DFT results

Within r2SCAN (VASP), Ti on Si's site at the intrinsic stacking fault on (111) in SiC (F-43m) (charge 0) (remark: not checked against measurements) is found to have a segregation energy (on the site nearest the fault plane, negative if bound) of -0.096 eV, a segregation energy (on the lowest site near the fault, negative if bound) of -0.100 eV and a change in the fault energy per 1% of sites (of the Si sites, estimated for a dilute random solution) of -2.9 mJ/m². Within DFT (r2SCAN), Cd replacing Ru at the coherent twin interface with (10-11) twin plane in ruthenium (P6_3/mmc) (remark: not checked against measurements) is found to have a segregation energy (on the tighter site in the fault plane, negative if bound) of -0.037 eV and a segregation energy (on the lowest site near the fault, negative if bound) of -0.252 eV.